Computed values

crystal & space group & system & functional & remark & result \\
\hline
Cu3Au-type PdCu$_3$ & - & - & WC & - & density of states within about 0.2 eV of the Fermi energy 0.389 states/eV per atom; average v$_F$ 6.829 10⁵ m/s \\
Ta2WGe2 & P4/mbm & +3% biaxial strain in the (001) plane & LDA (VWN) & - & density of states within about 0.2 eV of the Fermi energy 0.615 states/eV per atom \\
YRh$_2$P$_2$ & P4/nmm, No. 129 & +2% uniaxial deformation along [001] & DFT-PBEsol & - & density of states within about 0.2 eV of the Fermi energy 0.463 states/eV per atom; strain energy 2.740 meV per atom; applied uniaxial stress (σ > 0 for tension) 3.098 GPa \\
CuCo$_3$Al$_2$ & P4/mmm, No. 123 & cell parameters taken from TiCo$_3$Al$_2$ & DFT (LDA) & - & density of states within about 0.2 eV of the Fermi energy 0.992 states/eV per atom; spin polarization ratio near the Fermi energy -54.98 %; maximum site-projected spin moment 0.497 Bohr magnetons; magnetocrystalline anisotropy energy (MAE, easy axis positive) -0.015 meV per atom; K$_u$ -0.205 MJ/m³; atomic orbital magnetic moment (most magnetic element) 0.023 Bohr magnetons \\
NbSn$_2$S$_3$Se$_3$ & R3, No. 146 & - & DFT (LDA) & doubtful: the average over energy may be far from the value at the Fermi level itself, and can even change the other way & density of states within about 0.2 eV of the Fermi energy 0.238 states/eV per atom \\
ScPd6Sb & P4/mmm & +2.4% biaxial strain in the (100) plane & DFT-PBEsol & - & density of states within about 0.2 eV of the Fermi energy 0.338 states/eV per atom; strain energy 16.22 meV per atom; mean in-plane stress σ$_∥$ (positive = tensile) 6.762 GPa \\
CuSi & F$\bar{4}$3m, No. 216 & - & DFT (LDA) & - & density of states within about 0.2 eV of the Fermi energy 0.591 states/eV per atom; average v$_F$ 9.139 10⁵ m/s; relative energy E$_{rel}$ (reference: Immm structure) 622.8 meV per atom \\
Sc5Co & C2/m & +0.5% biaxial strain in the (001) plane & GAM & - & density of states within about 0.2 eV of the Fermi energy 1.343 states/eV per atom \\
MoTlCl$_6$ & Fm$\bar{3}$m, No. 225 & - & r²SCAN-L & - & density of states within about 0.2 eV of the Fermi energy 0.985 states/eV per atom; spin polarization ratio near the Fermi energy 100 %; maximum site-projected spin moment 0.905 Bohr magnetons \\
IrAg$_2$Cu$_2$Al$_5$ & Cm, No. 8 & - & MGGAC & - & density of states within about 0.2 eV of the Fermi energy 0.262 states/eV per atom \\
Y$_3$Ir & Cmcm, No. 63 & under 8 GPa & DFT-HSE06 & - & density of states within about 0.2 eV of the Fermi energy 0.634 states/eV per atom \\
HfNi$_4$S$_4$ & I$\bar{4}$2m, No. 121 & - & DFT-r2SCAN & - & density of states within about 0.2 eV of the Fermi energy 0.836 states/eV per atom \\
Rh$_7$Si & Fm$\bar{3}$m, No. 225 & - & DFT-r2SCAN & - & density of states within about 0.2 eV of the Fermi energy 0.896 states/eV per atom; shear modulus (VRH average) 146.6 GPa; Hill Young's modulus E$_H$ 373.6 GPa; stiffness matrix element C11 412.6 GPa; stiffness matrix element C12 207.6 GPa; stiffness matrix element C44 186.4 GPa \\
CoCu$_2$Al$_3$ & P$\bar{3}$m1, No. 164 & cell parameters taken from PtCu$_2$Al$_3$ & DFT-PBEsol & - & density of states within about 0.2 eV of the Fermi energy 0.320 states/eV per atom \\
LiCu$_4$In & F$\bar{4}$3m, No. 216 & - & DFT-r2SCAN & - & density of states within about 0.2 eV of the Fermi energy 0.418 states/eV per atom \\
Al$_2$SiO & I$\bar{4}$2d, No. 122 & - & DFT-PBEsol & - & density of states within about 0.2 eV of the Fermi energy 0.079 states/eV per atom \\